RuPd2Ni3Si3 (Amm2), -1.5% biaxial strain in the (001) plane; GGA-PBEsol; longest center-to-vertex distance in the Si coordination polyhedron 2.623 Å; perpendicular strain ε_⊥ along the (001) normal 1.906 %